Simulation summary

| compound | space group | case | theory | remark | result |
|---|---|---|---|---|---|
| ZrZn3 | P63/mmc | - | MS-B86bl | - | average DOS within approximately ±0.2 eV of the Fermi level 0.391 states/eV per atom |
| Ga3NPSb | Imm2, No. 44 | - | DFT-PBEsol | - | average DOS within approximately ±0.2 eV of the Fermi level 0.207 states/eV per atom |
| Ir3B2 | Fdd2, No. 43 | (010)-oriented surface, film thickness 9.0 Å | DFT-PBEsol | - | average DOS within approximately ±0.2 eV of the Fermi level 0.681 states/eV per atom |
| CoCuAl2 | Fm-3m | (110) surface, 8.2 Å film | MVS | - | average DOS within approximately ±0.2 eV of the Fermi level 0.549 states/eV per atom |
| Sc6MnAs2 | P-62m | (10-10) surface, 12.5 Å film | DFT-r2SCAN | - | average DOS within approximately ±0.2 eV of the Fermi level 0.797 states/eV per atom |
| Pd4YSb2 | P4_2/mnm, No. 136 | (001)-oriented surface, film thickness 8.6 Å | DFT-r2SCAN | - | average DOS within approximately ±0.2 eV of the Fermi level 0.617 states/eV per atom |
| LaC8 | P6/mmm, No. 191 | (10-11)-oriented surface, film thickness 9.5 Å | DFT-HSE06 | - | average DOS within approximately ±0.2 eV of the Fermi level 0.189 states/eV per atom |
| MgHf2Ir3 | P4/mmm | (101) surface, 6.0 Å film | r²SCAN+SOC | - | average DOS within approximately ±0.2 eV of the Fermi level 0.564 states/eV per atom |
| TaBa2S2Se2 | I4/mmm, No. 139 | (001)-oriented surface, film thickness 16.1 Å | r²SCAN+SOC | - | average DOS within approximately ±0.2 eV of the Fermi level 0.462 states/eV per atom |
| Ti4Pt5Zn | P4/mmm | (101) surface, 11.1 Å film | vdW-DF2 | - | average DOS within approximately ±0.2 eV of the Fermi level 0.851 states/eV per atom |
| Au3Sb2 | P-3m1 | (11-20) surface, 9.9 Å film | DFT-HSE06 | doubtful | average DOS within approximately ±0.2 eV of the Fermi level 0.377 states/eV per atom |
| Zr2Mg3 | R-3m, No. 166 | - | r²SCAN+SOC | - | average DOS within approximately ±0.2 eV of the Fermi level 0.628 states/eV per atom |
| Ta2WN3 | P-6m2 | (11-20) surface, 8.7 Å film | DFT (LDA) | - | average DOS within approximately ±0.2 eV of the Fermi level 0.386 states/eV per atom |
| PbYb | P4/mmm, No. 123 | (110)-oriented surface, film thickness 7.5 Å | DFT-HSE06 | doubtful | average DOS within approximately ±0.2 eV of the Fermi level 0.675 states/eV per atom |
| Rh3Cr | Pm-3m, No. 221 | (111)-oriented surface, film thickness 8.6 Å | DFT (LDA) | - | average DOS within approximately ±0.2 eV of the Fermi level 1.299 states/eV per atom; electron spin polarization in an energy window around E_F 22.64 %; highest spin magnetic moment among all atomic sites 2.528 μ_B |
| Fe2Al | I41/amd | (001) surface, 16.7 Å film | DFT-HSE06 | - | average DOS within approximately ±0.2 eV of the Fermi level 0.291 states/eV per atom; electron spin polarization in an energy window around E_F -24.46 %; highest spin magnetic moment among all atomic sites 2.970 μ_B |